Calculated properties

crystal; space group; system; theory; average outward relaxation of the first-neighbor shell around the defect [Å]; maximum change in position of a host atom [Å]
Ag1 Au1 In3 Pd1 Y3; #143; neutral yttrium monovacancy, supercell size: 27 atoms; r²SCAN; -0.062; 0.405
MgPtPdAg; Pmmm; neutral Pt vacancy, 32-atom cell; r²SCAN; -0.006; 0.070
TiNbCo6; Fm-3m; neutral Co vacancy, 32-atom cell; r²SCAN; -0.025; 0.111
Mg1 Pd6 Sc1; #123; neutral magnesium monovacancy, supercell size: 32 atoms; r²SCAN; -0.018; 0.022
Hg3 S4 Se2 Zn3; #8; neutral selenium monovacancy (next to 4 Hg), supercell size: 36 atoms; GGA-PBEsol; -0.437; 0.815
Na2SVO4F3; P-1; neutral V-on-S antisite, 44-atom cell; r²SCAN; 0.227; 0.266
Ni5 Pd1 Se8; #119; neutral nickel monovacancy (4-fold site), supercell size: 28 atoms; r²SCAN; 0.090; 0.092
Al2 Mg1 Pt9; #123; neutral aluminum monovacancy, supercell size: 48 atoms; r²SCAN; -0.012; 0.056
Au2 Pd7; #162; neutral gold-on-palladium antisite (next to 2 Au and 10 Pd), supercell size: 27 atoms; r²SCAN; 0.013; 0.017
W2Ir3Co3; P-6m2; neutral Ir-on-Co antisite, 24-atom cell; GGA-PBEsol; 0.026; 0.048
LuH3; P-3c1; neutral H vacancy (next to 6 H and 3 Lu), 24-atom cell; GGA-PBEsol; -0.096; 0.171
Al4 O7 Zn1; #15; neutral aluminum monovacancy (site 2 of 2), supercell size: 48 atoms; r²SCAN; 0.229; 0.430
F2 H1 Li1; #194; neutral hydrogen monovacancy, supercell size: 32 atoms; HSE06; -0.157; 0.157
Al2 Mo1 O9 Sr3; #164; neutral molybdenum-on-aluminum antisite, supercell size: 45 atoms; r²SCAN; 0.022; 0.115
Mg3Sn5O8; Pm; neutral Sn vacancy (site 4 of 5), 32-atom cell; r2SCAN+D3(BJ); 0.444; 1.659
H4 Pt1 Sr1; #71; neutral hydrogen monovacancy, supercell size: 36 atoms; r²SCAN; -0.015; 0.175
Sc6Ru5Co; Immm; neutral Sc vacancy (next to 2 Co and 6 Ru), 24-atom cell; r²SCAN; -0.050; 0.085
Cd2 Mg2 Se3 Te1; #8; neutral cadmium monovacancy (next to 2 Se and 2 Te), supercell size: 32 atoms; HSE06; -0.397; 0.792
As1 Cu1 S4 Sn1; #74; neutral sulfur monovacancy (2-fold site), supercell size: 28 atoms; r²SCAN; 0.537; 0.538
Hf5ZrC6; P-3m1; neutral Hf vacancy (site 1 of 3), 36-atom cell; r²SCAN; 0.130; 0.137
Sc5As4Se; Immm; neutral Sc vacancy (site 2 of 3), 30-atom cell; r²SCAN; 0.018; 0.055
O1 Sc3 Zr1; #221; neutral scandium-on-zirconium antisite, supercell size: 35 atoms; r²SCAN; 0.043; 0.048
LuAlNb2O8; P1; neutral O vacancy (site 8 of 8), 36-atom cell; HSE06; 0.017; 0.685
Cs4AuCuAs2; C2/m; neutral Cu-on-Au antisite, 32-atom cell; r²SCAN; -0.163; 0.196